Simulation summary

OH-terminated amorphous SiO₂ (4.1 OH nm⁻²), surface O atom (bonded to Si, and to Si of the adsorbate; 0.2 Å below the adsorbate-free surface's top heavy atom) beside reacted SiF2 (inserted into a surface Si-O bond), coverage 0.69 per nm² by r²SCAN ΔSCF on r²SCAN+rVV10 geometries (remark: its lab check passed, but had no case like this; one small patch, and a learned potential made the glass; the surface is metastable, as it has a lower form; other products may be lower) -> O 1s core-level binding energy (CLBE, from the surface's pre-adsorption vacuum level, aligned to one measured peak) 538.12 eV, O 1s relative binding energy (substrate line set to zero) -0.09 eV, O 1s CLS in the initial-state approximation, relative to the substrate peak -0.21 eV, ΔBE_final(O 1s) vs. substrate peak 0.12 eV